DFT results

Q: What does r2SCAN on HSE06 geometries give for Na on Mg's site in MgO in Fm-3m (charge 0, spin 1/2, about Cs symmetry, nucleus: Mg with 6 O at 2.02 to 2.13 Å, 2.13 Å from the atom with the most spin) (remark: HSE06, which gave the structure, may spread the hole too far; its structure isn't quite that of the measured centre; the isotropic part lacks core polarization)?
A: The isotropic ²⁵Mg hyperfine coupling a is 3.12 MHz and the axial ²⁵Mg hyperfine coupling b (A∥ = a + 2b) is -0.42 MHz.